Compound  Space group  Theory  Remark  Ratio of bulk modulus to shear modulus  Longitudinal sound velocity v_L [km s⁻¹]  Shear-wave speed c_s [km s⁻¹]  Average sound velocity [km s⁻¹]  T_D [K]  κ_L,min [W/m-K]
rhodium zinc tin silicide (Rh4Zn2SnSi)  P4/mmm, No. 123  DFT-r2SCAN  metallic, and in good metals electrons carry most of the heat  2.56  5.53  2.81  3.15  390  1.1